* AcTa$_{2}$O$_{6}$ (space group P4/mmm): DFT (r2SCAN) energy width ΔE of the transparent range above the lowest plasmon resonance 3.17 eV, photon-energy span of the hyperbolic band 0.26 eV, C* value in CIELAB colour space 14, L* 26, CIELAB a* 4, b* -14
* Ti2KF6 (space group Fm-3m): DFT (r2SCAN) energy width ΔE of the transparent range above the lowest plasmon resonance 5.40 eV, photon-energy span of the hyperbolic band 0.00 eV, C* value in CIELAB colour space 14, L* 2, CIELAB a* 10, b* -10
* KMo4O6 (space group P4/mbm): DFT (r2SCAN) energy width ΔE of the transparent range above the lowest plasmon resonance 0.00 eV, photon-energy span of the hyperbolic band 0.12 eV, C* value in CIELAB colour space 1, L* 64, CIELAB a* 1, b* 1
* ZnSc$_{8}$Hf$_{6}$N$_{15}$ (space group R3m): DFT (r2SCAN) energy width ΔE of the transparent range above the lowest plasmon resonance 0.76 eV, C* value in CIELAB colour space 60, L* 43, CIELAB a* 60, b* -4, lowest of the three principal plasma energies 0.88 eV
* Ca$_{3}$YO$_{4}$ (space group Pm$\bar{3}$m): DFT (r2SCAN) energy width ΔE of the transparent range above the lowest plasmon resonance 3.24 eV, photon-energy span of the hyperbolic band 0.00 eV, C* value in CIELAB colour space 105, L* 69, CIELAB a* 21, b* 103
* GaHfNI (space group Cmcm): r²SCAN+rVV10 energy width ΔE of the transparent range above the lowest plasmon resonance 0.00 eV, photon-energy span of the hyperbolic band 1.50 eV, C* value in CIELAB colour space 26, L* 68, CIELAB a* 4, b* 26
* Sr$_{3}$La$_{4}$C$_{14}$ (space group Immm): DFT (r2SCAN) energy width ΔE of the transparent range above the lowest plasmon resonance 0.55 eV, photon-energy span of the hyperbolic band 0.05 eV, C* value in CIELAB colour space 51, L* 43, CIELAB a* 44, b* 25
* C$_{20}$H$_{56}$Br (space group Cmm2): DFT (r2SCAN) energy width ΔE of the transparent range above the lowest plasmon resonance 7.74 eV, photon-energy span of the hyperbolic band 1.95 eV, C* value in CIELAB colour space 49, L* 50, CIELAB a* 6, b* 49